DFT-HSE06 gives a nearest-neighbor V_O–Y_Hf pair in polar orthorhombic hafnium oxide [Pca2_1] (charge 0, spin 1/2, on the O site with 3 Hf at a mean 2.10 Å, about C1 symmetry, nucleus: O with 4 Hf at 2.09 to 2.33 Å, 2.2 Å from the atom with the most spin) (remark: the electron may be partly the host's own) a ¹⁷O HFC principal value Aii (lowest in magnitude) of -11.3 MHz, a principal component of A(¹⁷O) with the second-largest magnitude of -11.4 MHz, a ¹⁷O HFC principal value Aii (greatest in magnitude) of -25.8 MHz and a core correction A1c to the ¹⁷O Fermi-contact hyperfine coupling of 3.22 MHz.